First-principles data

At the r2SCAN level, interstitial H in amorphous In-Ti oxide (In:Ti = 5:1) (remark: a learned potential made the glass; not checked against measurements; some of its traps are shallow in r2SCAN, and may ionise in a larger cell) shows a between-site standard deviation of EOH − E_hydride (charge state -1, OH adjacent to two trapped electrons) of 0.43 eV.